formula & case & functional & remark & E − E_Pca2_1 [meV per formula unit] \\
\hline
monoclinic (P21/c) Hf0.5Zr0.5O2 with Al on 6.25% of the cation sites and F on 3.12% of the anion sites & stress-free, one quasi-random Hf15Zr15Al2O62F2 cell & DFT (r2SCAN) & not checked against measurements & -53.4 \\
(Mg, W) co-doped monoclinic ZrO2 (P21/c) with 6.25% Mg and 6.25% W on the cation sites & stress-free, Zr28Mg2W2O64 SQS supercell, one configuration & DFT (PBEsol) & not checked against measurements & -46.2 \\
tetragonal P42/nmc HfO2 with Ca and W substituting 3.12% and 3.12% of the cations, respectively & stress-free, Hf30CaWO64 SQS supercell, one configuration & DFT-LDA & the same calculation in r2SCAN+rVV10 missed its lab check & 47.3 \\
tetragonal P42/nmc HfO2 with Sc and W substituting 6.25% and 3.12% of the cations, respectively & stress-free, Hf29Sc2WO64 SQS supercell, one configuration & HSE06 on r2SCAN+rVV10 geometries & the same calculation in r2SCAN+rVV10 missed its lab check & 62.7 \\